Computed values

According to r2SCAN meta-GGA, Bi on Ge's site next to S on Ge's site in diamond-cubic Ge [Fd-3m] (at the measured lattice, charge +1) (remark: such values missed their lab check; one k-point can split like atoms by about 0.3 eV) has an initial-state Ge 2p binding-energy shift from the perfect crystal (mean over 3 atoms 2.7 Å from the defect's centre) of 0.82 eV, an initial-state Ge 2p binding-energy shift from the perfect crystal (mean over 3 atoms 3.9 Å from the defect's centre) of 0.08 eV, an initial-state Ge 2p binding-energy shift from the perfect crystal (mean over 5 atoms 4.0 Å from the defect's centre) of 0.33 eV, an initial-state Ge 2p binding-energy shift from the perfect crystal (mean over 3 atoms 4.4 Å from the defect's centre) of 0.16 eV and an initial-state Ge 2p binding-energy shift from the perfect crystal (mean over 3 atoms 5.0 Å from the defect's centre) of 0.18 eV.